Simulation summary

AlB₂N₂P (Cm, monoclinic) | PBE+D3(BJ) | bulk modulus 79 GPa
MoCoSi (F4̄3m, cubic) | PET-OMat-S (machine-learned potential) | bulk modulus 177 GPa
AgAl₆ (C2/m, monoclinic) | EAM (force field) | bulk modulus 88 GPa
Ag9In2Sn (P-3m1) | MACE-MPA-0 (machine-learned potential) | bulk modulus 68 GPa